PtPd3Si4 (space group Pm), +1.2% isotropic strain within the (010) plane by r2SCAN meta-GGA → longest distance from Si to its first shell of neighbours 2.806 Å, strain normal to the (010) plane -1.517 %
InGa2AlSe6 (space group Cm) by SevenNet-0 (machine-learned potential) (remark: doubtful: it relaxed to a cell whose proportions differ from the given one's by over 8%) → shear modulus (Hill average) 8.76 GPa, Young's modulus (Hill average) 21.44 GPa, Poisson's ratio (Hill average) 0.224, longitudinal speed of sound in a polycrystal 2.326 km/s, transverse speed of sound in a polycrystal 1.388 km/s, elastic Debye temperature 151.4 K
BaSrZr2O6 (space group R3m) by DFT (PBE) → mean electron effective mass 0.50 m_e
InGa2Sb3 (space group P63mc) by DFT (PBEsol) → bulk modulus 47 GPa